Calculations on Zr3Pd2Si3 in Cmcm with PBE yield a magnetic moment of 0.00 μB/atom.
Calculations on CsP2O4N in Pmn21 with r2SCAN yield a ρ of 3.23 g/cm^3, a ΔE vs. competing phases of 4 meV/atom and a crystal binding energy relative to isolated atoms of 4.96 eV/atom.
Calculations on Cs3Au5Zn in P4/mmm (no spin) with PBE yield a ρ of 5.94 g/cm^3, a crystal binding energy relative to isolated atoms of 2.23 eV/atom and an electronic DOS g(EF) of 0.15 per eV per atom.
With PBE, we obtain for L21 Fe2CoGa in Fm-3m a magnetic moment of 1.54 μB/atom. Experiment gives it a saturation moment per atom of 1.27 μB (L2_1).
Calculations on Ti3O3(BO3) in P6_3/m with PBE yield a largest atom-resolved magnetic moment of 0.57 Bohr magnetons, a volume magnetization μ0M of 0.00 T, an absolute DOS spin polarization at EF of 0.0 % and a ferromagnetic stabilization energy relative to the lowest competing magnetic order of -16 meV per magnetic atom.
Calculations on RbTl2SbF6 in Fm-3m with r2SCAN+rVV10 yield a magnetic moment of 0.00 μB/atom.
Calculations on the Mg-Cu-Ga compound Mg2CuGa3 in P6_3/mmc with r2SCAN yield an atomic volume of 16.6 Å³ per atom.
Calculations on potassium silver fluoride (K2AgF6) in C2/m (compare: mixture) with LDA against the same mixture yield an energy above the competing phase assemblage in the local-density approximation of -75 meV/atom.
With PBE, we obtain for Rb5Mn6Sb4As2 in I4/mmm an atomic volume of 33.2 Å³ per atom.
With PBE, we obtain for Zr2N2S in P-3m1 a bulk modulus B0 of 158 GPa.
Calculations on lead manganese fluoride (Pb2MnF6) in Imm2 with r2SCAN+U yield a ρ of 7.12 g/cm^3. Measurements on Pb2MnF6 (tetragonal, P42/nbc) find a density of 7.19 g/cm³ (powder, X-ray density).
Calculations on the Mn-Fe-Pd-Cu compound Mn2FePd6Cu in I-4m2 with r2SCAN yield a magnetic moment of 0.00 μB/atom.
With r2SCAN, we obtain for barium nickel phosphide (BaNiP2) in Pmma an E_form of -0.87 eV/atom.
With r2SCAN+D4, we obtain for CON2S2 in C2/c a calculated minimum direct band gap of 1.68 eV.
Calculations on Mg2PN3 in Cmc2_1 with HSE06 yield an E_form of -1.02 eV/atom.
Calculations on the V-Co-Ga compound VCoGa8 in Imma with r2SCAN yield a calculated bandgap energy of 0.00 eV.
With r2SCAN+rVV10, we obtain for IOF3 in Cm a calculated bandgap energy of 3.79 eV.
With PBE, we obtain for barium manganese chromium fluoride (BaMnCrF7) in Imma a calculated bandgap energy of 0.00 eV.
Calculations on Pd5Br2Cl8 in C2/m with r2SCAN+rVV10 yield an atomic volume of 22.6 Å³ per atom.
With r2SCAN, we obtain for potassium copper neptunium sulfide (KCuNpS3) in Cmcm a calculated minimum direct band gap of 0.95 eV.
Calculations on thallium strontium vanadium oxide (Tl2SrV4O12) in P4/mmm with r2SCAN+rVV10 yield a calculated minimum direct band gap of 3.01 eV.
Calculations on BePO3F in P21 with r2SCAN+rVV10 yield a ρ of 2.67 g/cm^3 and a crystal binding energy relative to isolated atoms of 5.58 eV/atom.
With r2SCAN, we obtain for Ca2FeIrO6 in P21/c a largest atom-resolved magnetic moment of 3.46 Bohr magnetons, a volume magnetization μ0M of 0.00 T, an absolute DOS spin polarization at EF of 0.0 % and a ferromagnetic stabilization energy relative to the lowest competing magnetic order of -21.7 meV per magnetic atom.
With a study of an altermagnet's splitting in HSE06 (with r2SCAN's k-mesh correction), we obtain for Mn2O(AsO4) in C2/c (remark: from a coarse k-mesh) an average altermagnetic splitting ⟨ΔE⟩ from HSE06 of 0.069 eV.